We ran HSE06@PBE on a neutral hydrogen interstitial defect (H_i) in O3Y2 [R-3c, #167] (30-atom cell) and found that its calculated HOMO-LUMO energy gap ΔEHL is 2.627 eV, its net spin magnetization integrated over the cell is 1 μB and its maximum site-projected spin moment is 0.167 μB. We ran HSE06+D3(BJ)-ATM on a neutral missing zirconium atom (v_Zr) in O4RuZr [Cmmm, #65] (24-atom cell) (remark: doubtful: the moment doesn't fit the electron count, so bands are partly filled on this k-mesh) and found that its calculated HOMO-LUMO energy gap ΔEHL is 0.000 eV, its net spin magnetization integrated over the cell is 1 μB and its maximum site-projected spin moment is 1.521 μB. We ran LAK on Sb substituting for Ge in MgGeN2 [P3m1] (under -0.5% of biaxial strain in the (0001) plane (on the ordered crystal's own axes), 1 in 9) and found that its calculated HOMO-LUMO energy gap ΔEHL is 0.000 eV. When a neutral N interstitial in ZnGeN2 [P3m1] (36-atom cell) is calculated with PBE+D3, the calculated HOMO-LUMO energy gap ΔEHL is 0.000 eV. We ran r2SCAN on a neutral missing germanium atom (v_Ge) (next to 1 Ge and 3 Si) in Ge3Si5 [Cm, #8] (32-atom cell) and found that its calculated HOMO-LUMO energy gap ΔEHL is 0.000 eV. When titanium at the scandium position (Ti_Sc) in half-Heusler PdSbSc (1 in 8) is calculated with PBEsol, the calculated HOMO-LUMO energy gap ΔEHL is 0.000 eV. When sulfur at the arsenic position (S_As) (site 1 of 4) in Al5As4Sb [Cm, #8] (1 in 12) is calculated with PBEsol, the calculated HOMO-LUMO energy gap ΔEHL is 0.000 eV. When neutral antisite zinc on the arsenic sublattice (Zn_As) (next to 1 Na, 2 Sc and 4 Zn) in As4NaScZn4 [P-1, #2] (30-atom cell) is calculated with revPBE, the calculated HOMO-LUMO energy gap ΔEHL is 0.000 eV. When Ge7Si [P3m1, #156] is calculated with LDA, the calculated HOMO-LUMO energy gap ΔEHL is 0.057 eV. We ran PBEsol on Si7Sn [P-4m2, #115] and found that its calculated HOMO-LUMO energy gap ΔEHL is 0.169 eV and its calculated width of the largest electronic gap close to EF is 0.269 eV. We ran BLYP on neutral antisite gallium on the arsenic sublattice (Ga_As) (next to 4 Ga) in AlAs2Ga2P [P3m1, #156] (24-atom cell) and found that its calculated HOMO-LUMO energy gap ΔEHL is 0.000 eV. We ran HSE06@PBE on phosphorus at the sulfur position (P_S) in orthorhombic S2Si (1 in 24) and found that its calculated HOMO-LUMO energy gap ΔEHL is 1.693 eV, its net spin magnetization integrated over the cell is 1 μB and its maximum site-projected spin moment is 0.261 μB. When titanium at the indium position (Ti_In) (site 3 of 3) in AsIn5Sb4 [I-4m2, #119] (20% Ti) is calculated with HSE06, the calculated HOMO-LUMO energy gap ΔEHL is 0.096 eV, the net spin magnetization integrated over the cell is 0.999 μB and the maximum site-projected spin moment is 0.916 μB. When germanium at the gallium position (Ge_Ga) (site 4 of 4) in GaInSe2 [P3m1, #156] (8.33% Ge) is calculated with PBE+D3(BJ), the calculated HOMO-LUMO energy gap ΔEHL is 0.000 eV. We ran B3LYP on Al substituting for Si in Mg2GeSiO6 [R3] (1 in 4) and found that its calculated HOMO-LUMO energy gap ΔEHL is 0.000 eV, its net spin magnetization integrated over the cell is 1 μB and its maximum site-projected spin moment is 0.082 μB. When iron at the indium position (Fe_In) in cubic InN (1 in 16) is calculated with PBEsol, the calculated HOMO-LUMO energy gap ΔEHL is 0.000 eV.